LaIn2 in Fd-3m | r2SCAN | permittivity at 633 nm (ε1) -2.6 | permittivity at 633 nm (ε2) 29